When FeBr2Cl in No. 44 is calculated with r²SCAN+U+rVV10, the energy above the convex hull is 60 meV/atom and the volumetric mass density is 3.86 g/cm³.